We ran r²SCAN+U on Ba2Mo3O10 [C2/m, monoclinic] and found that its volume per atom is 13.6 Å³/atom.
We ran r²SCAN on CaEuRh2Sn4 [Amm2, orthorhombic] and found that its volume per atom is 22.7 Å³/atom.